First-principles data

When the reaction O-Mn(EtCp)* + H2O → O-Mn(OH)* + EtCpH (co-reactant's ligand exchange; following O-H* + Mn(EtCp)2 → O-Mn(EtCp)* + EtCpH; the grafted Mn is bonded to one O and one OH of the surface) on α-cristobalite SiO$_2$(101) surface with a single-silanol density of 4.9 nm⁻² (1.63 nm² cell) is calculated with ωB97M-V//r2SCAN+rVV10 (remark: not checked against measurements), the adsorption energy before reaction (negative if bound) is -0.80 eV, the reaction energy (from the separated reactants to the separated products) is 0.20 eV, the reaction energy (from the separated reactants to the adsorbed products, before desorption) is -0.63 eV and the desorption energy of the gaseous product is 0.83 eV.